When cubic BAs (space group F-43m) (+1.2% biaxial strain in the (001) plane) is calculated with DFT-r2SCAN, the CBM effective mass is 0.29 m_0.